Simulation summary

With optB88-vdW//rev-vdW-DF2, we obtain for the reaction Ru(dmbd)* → Ru* + dmbd* on Ru(10-15) (dmbd: 2,3-dimethylbutadiene) (remark: the same calculation in rev-vdW-DF2 missed its lab check) an activation energy (Ea) relative to the adsorbed reactant state of 0.37 eV.